1. c-silicon, Ag_Si defect, charge -1, spin 1, about C3v symmetry, nucleus: Si with 4 Si at 2.35 to 2.36 Å, 6.02 Å from the atom with the most spin, mean of 3 alike: PBEsol on HSE06 geometries (remark: the ground state is unsure; the isotropic part lacks core polarization) ²⁹Si Fermi contact term -7.68 MHz, anisotropic ²⁹Si hyperfine constant b (A∥ = a + 2b) -1.39 MHz